With DFT-r2SCAN, we obtain for tetragonal MgIn$_2$F$_4$ in I4/mmm an electric field gradient V$_{zz}$ at Mg of -0.39 ×10²¹ V/m², an asymmetry parameter of the electric field gradient at Mg of 0.00, a magnitude of the Mg quadrupole coupling constant of 1.86 MHz, a frequency of the uppermost Mg NQR line of 0.557 MHz, an electric field gradient V$_{zz}$ at In of 2.08 ×10²¹ V/m² and an asymmetry parameter of the electric field gradient at In of 0.00. Calculations on Cs3Nd2TbTe6 in C2/m with r2SCAN+rVV10 yield an average volume per atom of 40.4 Å^3/atom. Calculations on monoclinic Au$_4$AlSn$_5$ in C2/m with DFT-r2SCAN yield an enthalpy of formation of -0.05 eV/atom. Calculations on YHCl2 in P63/mmc with r2SCAN+rVV10 shifted to the HSE06 gap yield a long-wavelength refractive index of 1.95, a clamped-ion dielectric permittivity ε(∞) of 3.79, an index of refraction at 589 nm of 1.99, an optical birefringence (λ → ∞) of 0.114, a birefringence value (Δn) at λ = 589 nm of 0.129 and an Abbe number V$_d$ of 32.